Relaxed structures from a DFT study of these cases:
- an O vacancy with added H near the interface of Al2O3 on Ge(001)
- an O vacancy near the interface of Al2O3 on Ge(001)

They can include metastable forms and reference structures, such as a clean host or a free molecule. Learned potentials proposed many of the starting structures, and made any amorphous part.

A periodic cell (Al52Ge96H5O89, charge -1), relaxed in r2SCAN:
242
Lattice="11.3521 0 0 0 11.3521 0 0.9681 0.4424 29.8057" pbc="T T T"
O 8.522 8.764 0.069
Ge 5.02 10.599 0.402
Ge 2.049 1.975 0.507
Ge 4.392 4.245 0.478
Ge 7.483 1.439 0.676
Ge 10.576 4.904 0.706
Ge 1.062 6.557 0.795
Ge 7.456 7.47 0.836
Ge 9.875 9.727 0.874
Ge 3.349 0.339 1.87
Ge 5.972 2.95 1.9
Ge 0.275 3.055 1.884
Ge 3.063 5.758 1.938
Ge 5.817 8.827 1.961
Ge 8.842 5.874 2.091
Ge 0.234 8.487 2.061
Ge 8.76 0.08 2.181
Ge 1.747 10.144 3.195
Ge 4.452 7.278 3.309
Ge 10.269 1.58 3.359
Ge 1.738 4.322 3.437
Ge 7.328 4.431 3.35
Ge 4.628 1.615 3.48
Ge 7.319 10.021 3.528
Ge 10.179 7.25 3.61
Ge 0.351 0.163 4.736
Ge 3.07 8.705 4.74
Ge 8.788 2.994 4.759
Ge 5.918 5.877 4.751
Ge 5.968 0.152 4.894
Ge 3.143 2.964 4.872
Ge 0.303 5.764 4.854
Ge 8.758 8.67 4.953
Ge 4.536 4.449 6.216
Ge 10.2 4.376 6.232
Ge 1.684 7.268 6.217
Ge 4.5 10.074 6.22
Ge 10.243 10.145 6.211
Ge 1.714 1.537 6.251
Ge 7.402 1.591 6.253
Ge 7.326 7.223 6.274
Ge 0.268 2.967 7.641
Ge 5.946 3.018 7.631
Ge 3.115 5.849 7.635
Ge 8.779 5.798 7.638
Ge 0.258 8.688 7.626
Ge 5.915 8.672 7.65
Ge 3.115 0.124 7.66
Ge 8.83 0.18 7.662
Ge 10.186 7.253 9.037
Ge 7.369 10.093 9.046
Ge 4.529 1.571 9.055
Ge 10.221 1.591 9.098
Ge 1.693 4.404 9.054
Ge 7.362 4.409 9.06
Ge 4.518 7.253 9.063
Ge 1.687 10.075 9.057
Ge 11.629 5.855 10.449
Ge 5.971 0.176 10.472
Ge 11.666 0.171 10.467
Ge 3.089 2.959 10.493
Ge 8.757 3.001 10.475
Ge 5.955 5.849 10.455
Ge 3.082 8.641 10.459
Ge 8.747 8.635 10.47
Ge 4.546 4.421 11.836
Ge 10.179 4.451 11.833
Ge 4.502 10.074 11.813
Ge 10.211 10.087 11.78
Ge 7.359 1.608 11.933
Ge 1.691 7.248 11.924
Ge 1.686 1.546 11.983
Ge 7.321 7.231 11.957
Ge 8.848 11.486 13.21
Ge 11.504 3.012 13.276
Ge 5.907 3.059 13.335
Ge 3.119 5.758 13.286
Ge 8.779 5.787 13.34
Ge 5.835 8.683 13.306
Ge 11.61 8.74 13.253
Ge 3.179 11.42 13.339
Ge 7.3 10.181 14.566
Ge 10.3 1.42 14.735
Ge 4.539 1.591 14.745
Ge 1.722 4.294 14.674
Ge 10.171 7.358 14.653
Ge 4.465 7.181 14.796
Ge 1.561 10.159 14.781
Ge 7.495 4.26 14.863
Ge 6.458 0.662 15.903
Ge 2.456 2.236 15.9
Ge 11.7 5.92 15.853
Ge 6.349 6.085 16.033
Ge 8.57 8.706 15.977
Ge 8.411 2.257 16.095
Ge 2.674 8.363 16.128
Ge 0.613 0.501 16.356
O 7.485 7.376 16.639
O 1.384 7.112 16.943
H 10.949 5.213 16.999
H 6.131 0.258 17.329
O 9.093 9.608 17.366
O 6.241 3.261 17.526
O 2.788 2.645 17.577
O 3.356 9.093 17.562
O 5.938 5.984 17.824
O 8.77 2.294 17.919
H 1.828 9.958 17.983
O 6.296 9.256 18.117
O 0.875 10.009 18.155
Al 6.605 7.546 18.529
Al 5.669 4.431 18.626
Al 1.035 6.633 18.676
Al 4.653 9.178 18.691
Al 7.055 2.303 18.802
Al 1.784 3.254 18.785
O 1.907 5.091 18.807
Al 8.574 9.416 19.017
O 11.396 3.103 19.059
O 5.833 1.161 19.185
O 10.709 6.152 19.303
O 8.152 7.677 19.37
Al 9.858 2.194 19.509
O 5.051 7.725 19.623
Al 11.893 9.405 19.736
O 4.486 4.671 19.853
O 1.417 7.855 19.876
O 10.163 9.08 19.872
O 4.4 10.393 19.95
O 6.831 3.844 19.984
Al 11.074 4.589 20.15
O 7.763 10.572 20.071
O 8.164 1.773 20.172
Al 6.052 11.173 20.171
Al 9.737 7.368 20.347
O 2.501 3.091 20.388
Al 2.813 4.934 20.421
O 10.313 0.687 20.566
O 9.659 3.723 20.669
O 1.391 10.589 20.866
O 1.031 5.102 21.207
Al 3.147 10.48 21.189
Al 5.652 4.387 21.285
O 3.13 6.447 21.291
Al 4.589 7.499 21.329
Al 8.558 11.667 21.326
Al 8.15 3.146 21.375
Al 11.634 0.427 21.692
O 5.703 6.107 21.703
Al 1.399 6.83 21.711
O 11.046 7.412 21.706
O 8.73 6.886 21.814
Al 2.747 2.39 21.973
O 6.243 11.458 21.964
O 3.459 0.661 22.087
O 3.534 8.973 22.052
O 4.566 3.275 22.155
O 6.246 8.487 22.151
Al 7.071 6.952 22.341
O 0.978 1.885 22.361
O 7.202 4.187 22.434
O 8.63 1.734 22.476
O 8.508 10.352 22.684
Al 4.943 0.598 23.088
Al 10.003 7.093 23.065
Al 6.768 9.867 23.118
O 11.25 10.901 23.191
O 1.551 6.872 23.451
O 2.572 3.248 23.575
Al 3.85 9.058 23.805
Al 4.292 3.448 23.908
O 5.123 10.371 23.896
O 7.394 6.431 24.004
Al 9.743 10.253 24.002
Al 0.874 2.69 24.078
Al 8.829 1.856 24.184
Al 7.116 4.567 24.17
O 10.352 5.78 24.226
O 9.952 8.449 24.192
O 4.849 1.812 24.355
O 10.283 2.878 24.4
O 4.429 7.58 24.409
O 7.372 2.748 24.644
O 5.307 4.769 24.584
Al 12.128 5.965 24.625
Al 1.038 10.917 24.588
O 2.588 10.034 24.656
O 7.157 9.121 24.85
O 9.014 11.615 24.976
O 1.305 1.236 25.085
O 0.847 4.277 25.156
Al 9.947 4.395 25.379
Al 7.668 7.475 25.401
Al 4.923 6.346 25.471
O 11.197 10.057 25.589
O 8.168 4.705 25.717
Al 10.726 8.242 25.942
Al 5.19 1.466 26.097
O 12.041 6.978 26.093
O 6.589 11.73 26.207
Al 6.44 9.975 26.289
Al 7.318 3.236 26.394
O 9.065 7.625 26.442
Al 3.252 10.158 26.38
O 3.729 0.586 26.489
O 6.355 6.901 26.493
O 2.771 3.115 26.631
O 3.779 5.89 26.737
Al 8.408 11.701 26.736
Al 2.132 1.455 26.788
O 5.655 2.982 26.858
Al 0.91 3.861 26.939
O 8.488 2.148 27.035
O 10.451 4.044 27.037
O 2.764 8.512 26.954
O 4.889 9.598 26.958
O 1.693 10.97 27.227
Al 2.142 6.838 27.251
O 7.948 9.965 27.325
Al 11.273 10.561 27.443
O 11.957 2.195 27.51
Al 3.462 4.355 27.615
O 10.013 11.75 27.555
O 10.742 8.889 27.667
Al 10.157 2.28 27.789
O 1.772 5.097 27.856
Al 9.005 8.668 27.968
Al 6.403 6.833 28.297
Al 3.881 8.609 28.433
O 6.248 5.192 28.876
O 8.004 7.466 28.91
H 5.547 10.558 28.852
O 2.623 1.365 28.966
O 2.54 7.334 28.957
Al 2.137 11.044 28.998
H 10.959 5.093 29.136
O 5.247 7.793 29.081
O 11.772 10.807 29.307
O 3.949 3.784 29.354
O 3.303 9.924 29.445
O 9.671 2.594 29.471
O 7.329 0.763 29.645

A periodic cell (Al52Ge96H5O89, net moment 1 μB), relaxed in r2SCAN:
242
Lattice="11.3521 0 0 0 11.3521 0 0.9681 0.4424 29.8057" pbc="T T T"
O 8.521 8.75 0.076
Ge 5.029 10.568 0.425
Ge 2.063 1.955 0.512
Ge 4.402 4.229 0.473
Ge 7.486 1.416 0.695
Ge 10.595 4.872 0.731
Ge 1.074 6.535 0.811
Ge 7.465 7.445 0.833
Ge 9.88 9.709 0.876
Ge 3.36 0.316 1.884
Ge 5.981 2.933 1.909
Ge 0.301 3.027 1.911
Ge 3.084 5.738 1.945
Ge 5.838 8.797 1.982
Ge 8.854 5.852 2.1
Ge 0.245 8.468 2.065
Ge 8.777 0.058 2.195
Ge 1.764 10.113 3.21
Ge 4.475 7.245 3.329
Ge 10.294 1.544 3.382
Ge 7.348 4.402 3.364
Ge 4.646 1.592 3.491
Ge 1.771 4.3 3.452
Ge 7.344 9.994 3.544
Ge 10.199 7.227 3.618
Ge 0.374 0.122 4.766
Ge 8.813 2.965 4.774
Ge 5.943 5.844 4.775
Ge 3.092 8.674 4.755
Ge 5.992 0.128 4.904
Ge 3.174 2.943 4.893
Ge 0.329 5.74 4.86
Ge 8.783 8.641 4.969
Ge 10.236 4.346 6.241
Ge 1.713 7.232 6.234
Ge 4.531 10.044 6.229
Ge 10.266 10.096 6.249
Ge 1.75 1.506 6.263
Ge 7.432 1.557 6.27
Ge 4.571 4.419 6.253
Ge 7.358 7.189 6.291
Ge 0.306 2.933 7.648
Ge 8.855 0.146 7.689
Ge 5.99 2.981 7.664
Ge 3.147 5.827 7.667
Ge 8.818 5.765 7.652
Ge 0.29 8.633 7.662
Ge 5.949 8.644 7.66
Ge 3.155 11.448 7.673
Ge 4.576 1.528 9.086
Ge 10.263 1.559 9.108
Ge 1.735 4.354 9.069
Ge 7.418 4.376 9.084
Ge 4.556 7.244 9.089
Ge 10.225 7.183 9.085
Ge 1.721 10.05 9.06
Ge 7.395 10.053 9.076
Ge 3.138 2.92 10.514
Ge 8.827 2.967 10.504
Ge 6.001 5.821 10.454
Ge 11.666 5.755 10.499
Ge 8.787 8.598 10.492
Ge 3.126 8.658 10.478
Ge 0.353 11.489 10.476
Ge 6.012 11.489 10.526
Ge 4.611 4.384 11.831
Ge 10.253 10.063 11.8
Ge 1.74 7.216 11.877
Ge 4.517 10.083 11.902
Ge 1.728 1.497 11.999
Ge 7.443 1.571 11.957
Ge 10.255 4.33 11.951
Ge 7.362 7.19 11.962
Ge 3.166 5.748 13.222
Ge 11.633 8.658 13.214
Ge 5.99 3.024 13.325
Ge 8.831 5.749 13.35
Ge 5.871 8.641 13.313
Ge 8.909 11.435 13.276
Ge 11.613 2.866 13.431
Ge 3.202 11.482 13.451
Ge 7.304 10.154 14.574
Ge 1.847 4.283 14.656
Ge 10.198 7.328 14.653
Ge 1.692 9.946 14.746
Ge 4.572 1.7 14.826
Ge 4.541 7.1 14.763
Ge 7.553 4.236 14.862
Ge 10.289 1.335 14.952
Ge 11.767 5.881 15.776
Ge 6.458 0.635 15.922
Ge 6.405 6.052 16.023
Ge 8.591 8.689 15.968
Ge 2.821 8.265 16.116
Ge 8.368 2.249 16.178
Ge 3.659 3.555 16.225
Ge 0.585 11.384 16.389
O 7.524 7.358 16.629
O 1.472 7.061 16.824
H 1.997 1.719 16.969
H 11.042 5.198 16.96
H 6.144 11.567 17.345
O 2.416 2.499 17.405
O 9.107 9.597 17.352
O 6.262 3.235 17.528
O 3.482 9.124 17.461
O 5.989 5.978 17.81
O 8.74 2.282 17.982
O 11.72 10.763 18
O 6.4 9.258 18.158
Al 6.639 7.522 18.537
Al 5.658 4.442 18.591
Al 1.018 6.697 18.573
O 1.861 5.087 18.75
Al 4.709 9.199 18.655
Al 1.662 3.27 18.784
Al 7.021 2.313 18.86
Al 8.477 9.439 18.987
O 11.311 3.122 19.067
O 5.765 1.204 19.217
O 10.742 6.189 19.32
O 1.33 8.2 19.323
O 8.177 7.672 19.373
Al 11.788 9.688 19.399
Al 9.8 2.202 19.561
O 5.063 7.728 19.579
O 4.461 4.71 19.807
O 10.131 9.168 19.837
O 4.41 10.387 19.928
O 6.793 3.878 19.97
O 7.726 10.612 20.075
O 8.105 1.797 20.226
Al 11.021 4.62 20.165
Al 6.022 11.214 20.199
O 2.502 3.069 20.298
Al 2.792 4.946 20.341
Al 9.795 7.455 20.331
O 10.26 0.712 20.586
O 9.617 3.751 20.705
O 1.364 10.695 20.684
O 3.018 6.545 21.126
Al 3.095 10.491 21.111
O 1.038 5.017 21.213
Al 5.622 4.425 21.265
Al 4.556 7.548 21.279
Al 8.523 0.321 21.356
Al 8.124 3.155 21.429
Al 11.62 0.43 21.657
O 5.654 6.149 21.687
O 11.145 7.38 21.719
O 8.76 6.963 21.802
Al 2.708 2.407 21.934
Al 1.403 6.649 21.891
O 3.428 0.668 22.043
O 3.496 8.999 22.022
O 6.227 11.487 21.98
O 4.498 3.339 22.117
O 6.231 8.517 22.124
O 0.948 1.899 22.326
Al 7.067 6.981 22.308
O 7.151 4.217 22.43
O 8.605 1.745 22.505
O 8.493 10.358 22.693
Al 4.896 0.6 23.075
Al 10.015 7.103 23.06
Al 6.75 9.88 23.123
O 11.262 10.889 23.158
O 2.53 3.254 23.55
O 1.687 6.695 23.565
Al 3.835 9.074 23.779
Al 4.249 3.472 23.883
O 5.096 10.382 23.887
O 7.389 6.445 23.974
Al 9.747 10.263 23.999
Al 0.845 2.685 24.071
Al 8.799 1.862 24.211
Al 7.083 4.589 24.173
O 10.355 5.783 24.226
O 9.979 8.457 24.177
O 4.816 1.835 24.322
O 10.254 2.883 24.403
O 4.423 7.601 24.387
O 7.342 2.771 24.646
O 5.272 4.788 24.566
O 2.566 10.02 24.648
Al 1.028 10.915 24.573
Al 12.105 5.924 24.715
O 7.131 9.129 24.844
O 9.001 11.617 24.979
O 1.286 1.233 25.069
O 12.166 4.24 25.192
Al 9.923 4.388 25.395
Al 7.637 7.48 25.389
Al 4.884 6.363 25.461
O 11.178 10.073 25.579
O 8.145 4.722 25.718
Al 10.705 8.255 25.945
Al 5.163 1.478 26.07
O 12.008 6.981 26.133
O 6.564 11.74 26.189
Al 6.415 9.983 26.286
Al 7.288 3.251 26.4
O 9.039 7.645 26.423
Al 3.234 10.147 26.374
O 3.709 0.58 26.458
O 6.329 6.899 26.479
O 2.751 3.102 26.635
O 3.755 5.885 26.73
Al 8.382 11.704 26.736
Al 2.114 1.444 26.774
O 5.618 2.995 26.844
O 8.461 2.154 27.028
Al 0.892 3.839 26.97
O 2.749 8.503 26.96
O 4.87 9.599 26.96
O 10.428 4.036 27.057
O 1.68 10.966 27.224
Al 2.131 6.83 27.273
O 7.917 9.973 27.325
Al 11.254 10.575 27.443
O 11.935 2.17 27.513
Al 3.463 4.34 27.608
O 9.983 11.751 27.561
O 10.714 8.906 27.66
Al 10.132 2.273 27.796
O 1.766 5.083 27.866
Al 8.98 8.677 27.962
Al 6.393 6.825 28.287
Al 3.871 8.607 28.436
O 6.248 5.181 28.864
O 7.996 7.462 28.903
H 5.556 10.518 28.879
O 2.619 1.357 28.97
O 2.534 7.327 28.971
Al 2.126 11.039 28.996
O 5.237 7.782 29.075
H 10.975 5.05 29.166
O 11.761 10.803 29.305
O 3.954 3.77 29.357
O 3.29 9.92 29.45
O 9.656 2.581 29.48
O 7.333 0.737 29.668

A periodic cell (Al52Ge96H5O89, net moment 1 μB), relaxed in r2SCAN:
242
Lattice="11.3521 0 0 0 11.3521 0 0.9681 0.4424 29.8057" pbc="T T T"
O 8.519 8.756 0.074
Ge 5.02 10.582 0.402
Ge 2.053 1.966 0.504
Ge 4.394 4.237 0.475
Ge 7.48 1.425 0.682
Ge 10.578 4.885 0.707
Ge 1.062 6.541 0.801
Ge 7.456 7.454 0.831
Ge 9.874 9.716 0.875
Ge 3.348 0.321 1.867
Ge 5.969 2.935 1.9
Ge 0.276 3.036 1.885
Ge 3.065 5.74 1.942
Ge 5.817 8.806 1.96
Ge 8.841 5.855 2.086
Ge 0.232 8.47 2.061
Ge 8.758 0.062 2.184
Ge 1.749 10.122 3.192
Ge 7.33 4.41 3.348
Ge 4.455 7.257 3.311
Ge 10.273 1.556 3.361
Ge 1.741 4.3 3.438
Ge 4.626 1.594 3.478
Ge 7.319 9.998 3.528
Ge 10.178 7.229 3.607
Ge 0.353 0.134 4.737
Ge 3.07 8.681 4.738
Ge 8.789 2.97 4.756
Ge 0.302 5.74 4.85
Ge 5.92 5.852 4.752
Ge 5.967 0.128 4.891
Ge 3.143 2.937 4.874
Ge 8.757 8.643 4.952
Ge 7.405 1.563 6.248
Ge 10.203 4.349 6.229
Ge 4.54 4.42 6.215
Ge 1.687 7.238 6.212
Ge 4.502 10.047 6.216
Ge 10.245 10.11 6.212
Ge 1.717 1.505 6.252
Ge 7.33 7.193 6.274
Ge 0.269 2.934 7.636
Ge 5.951 2.987 7.63
Ge 3.117 5.818 7.63
Ge 8.782 5.766 7.638
Ge 0.259 8.648 7.627
Ge 5.916 8.641 7.645
Ge 8.832 0.148 7.655
Ge 3.119 11.442 7.662
Ge 1.699 4.365 9.043
Ge 10.192 7.208 9.044
Ge 7.373 10.059 9.037
Ge 4.537 1.538 9.054
Ge 10.22 1.558 9.092
Ge 7.365 4.376 9.061
Ge 4.522 7.219 9.058
Ge 1.689 10.034 9.053
Ge 3.097 2.928 10.486
Ge 8.757 2.961 10.476
Ge 5.956 5.816 10.454
Ge 11.634 5.793 10.453
Ge 3.083 8.598 10.455
Ge 8.745 8.597 10.463
Ge 5.983 11.494 10.468
Ge 11.665 11.484 10.454
Ge 4.552 4.385 11.837
Ge 10.181 4.391 11.849
Ge 4.517 10.03 11.796
Ge 10.209 10.053 11.768
Ge 7.363 1.574 11.94
Ge 1.702 7.185 11.912
Ge 1.693 1.502 11.96
Ge 7.326 7.193 11.953
Ge 11.596 8.668 13.207
Ge 8.841 11.431 13.213
Ge 11.52 2.939 13.289
Ge 5.912 3.032 13.344
Ge 3.136 5.714 13.304
Ge 8.783 5.75 13.338
Ge 5.841 8.646 13.302
Ge 3.202 11.395 13.304
Ge 10.172 7.324 14.644
Ge 7.293 10.142 14.574
Ge 4.56 1.531 14.742
Ge 1.711 4.251 14.677
Ge 1.637 10.023 14.681
Ge 10.229 1.403 14.766
Ge 4.501 7.139 14.804
Ge 7.494 4.243 14.868
Ge 11.699 5.89 15.845
Ge 6.459 0.61 15.933
Ge 2.521 2.241 15.925
Ge 8.589 8.691 15.974
Ge 0.716 0.427 16.121
Ge 8.365 2.256 16.132
Ge 6.386 6.075 16.055
Ge 2.722 8.32 16.12
O 7.538 7.351 16.646
O 1.394 7.105 16.886
H 10.963 5.215 17.018
O 9.107 9.632 17.343
H 6.11 0.258 17.367
O 6.239 3.289 17.53
O 3.309 9.155 17.538
O 2.758 2.595 17.616
O 5.953 6.009 17.836
O 8.759 2.303 17.935
H 1.829 10.172 17.874
O 6.252 9.248 18.038
O 0.897 10.393 18.067
Al 6.609 7.581 18.539
Al 5.673 4.461 18.639
Al 1.036 6.672 18.641
Al 4.627 9.194 18.665
Al 7.043 2.331 18.821
Al 1.768 3.272 18.802
O 1.893 5.113 18.798
Al 8.602 9.459 19.004
O 11.381 3.123 19.06
O 5.825 1.176 19.165
O 10.725 6.188 19.31
O 8.168 7.734 19.365
Al 9.845 2.218 19.535
O 5.052 7.759 19.618
O 1.42 8.029 19.63
Al 11.909 9.553 19.596
O 10.202 9.142 19.825
O 4.48 4.712 19.853
O 4.397 10.411 19.931
O 6.819 3.87 19.988
O 7.756 10.597 20.045
O 8.146 1.801 20.188
Al 11.067 4.618 20.151
Al 6.043 11.196 20.165
Al 9.784 7.43 20.339
O 2.5 3.125 20.392
Al 2.808 4.969 20.405
O 10.3 0.709 20.564
O 9.651 3.751 20.674
O 1.394 10.653 20.815
O 1.029 5.106 21.22
O 3.088 6.52 21.237
Al 3.141 10.51 21.173
Al 8.529 0.335 21.338
Al 5.646 4.42 21.295
Al 4.588 7.546 21.327
Al 8.149 3.169 21.397
Al 11.629 0.45 21.689
O 5.693 6.145 21.7
O 11.105 7.443 21.71
Al 1.407 6.775 21.822
O 8.761 6.94 21.798
O 6.257 11.494 21.948
Al 2.74 2.417 21.978
O 3.533 9.009 22.05
O 3.466 0.689 22.074
O 6.255 8.514 22.137
O 4.557 3.311 22.157
Al 7.087 6.978 22.325
O 0.973 1.907 22.36
O 7.198 4.223 22.434
O 8.63 1.756 22.484
O 8.51 10.368 22.681
Al 4.951 0.626 23.076
Al 10.021 7.115 23.063
Al 6.775 9.881 23.125
O 11.259 10.913 23.184
O 1.607 6.825 23.525
O 2.565 3.269 23.581
Al 3.859 9.091 23.803
Al 4.286 3.47 23.916
O 5.132 10.399 23.881
O 7.412 6.453 23.987
Al 9.751 10.272 24.003
Al 0.869 2.701 24.089
Al 8.823 1.873 24.196
Al 7.114 4.594 24.174
O 10.358 5.794 24.224
O 9.968 8.467 24.187
O 4.846 1.832 24.35
O 10.276 2.893 24.406
O 4.439 7.607 24.395
O 7.366 2.774 24.642
O 5.304 4.797 24.579
Al 1.04 10.931 24.59
Al 12.116 5.959 24.68
O 2.589 10.046 24.659
O 7.154 9.137 24.848
O 9.008 11.628 24.975
O 1.302 1.248 25.09
O 0.835 4.273 25.182
Al 9.94 4.404 25.392
Al 7.662 7.488 25.397
Al 4.909 6.371 25.468
O 11.192 10.076 25.587
O 8.162 4.726 25.722
Al 10.72 8.261 25.949
Al 5.181 1.478 26.094
O 12.023 6.988 26.126
O 6.582 0.391 26.205
Al 6.435 9.987 26.291
Al 7.307 3.254 26.396
O 9.06 7.643 26.436
Al 3.246 10.164 26.387
O 3.724 0.592 26.487
O 6.348 6.912 26.486
O 2.765 3.119 26.638
O 3.77 5.899 26.732
Al 8.399 11.714 26.738
Al 2.128 1.46 26.798
O 5.641 3 26.852
O 8.478 2.162 27.033
Al 0.905 3.861 26.962
O 2.76 8.517 26.962
O 4.885 9.604 26.955
O 10.443 4.051 27.052
O 1.688 10.974 27.231
Al 2.138 6.844 27.266
O 7.939 9.977 27.327
Al 11.265 10.578 27.446
O 11.949 2.195 27.523
O 10.002 0.41 27.559
Al 3.468 4.359 27.612
O 10.731 8.909 27.668
Al 10.147 2.288 27.797
O 1.775 5.1 27.868
Al 8.996 8.678 27.968
Al 6.399 6.835 28.291
Al 3.878 8.613 28.44
O 6.242 5.193 28.87
O 8.002 7.465 28.903
H 5.551 10.541 28.851
O 2.623 1.363 28.961
O 2.54 7.338 28.968
Al 2.131 11.044 29.001
H 10.958 5.072 29.139
O 5.246 7.795 29.08
O 11.766 10.813 29.313
O 3.951 3.778 29.357
O 9.661 2.593 29.48
O 3.299 9.928 29.452
O 7.327 0.749 29.649
